| Formula | Space group | System | Theory | Valence band maximum below the vacuum level [eV] |
|---|---|---|---|---|
| SrHBr | P4/nmm | (100) surface, 10.5 Å film | PBE+D3 | 5.43 |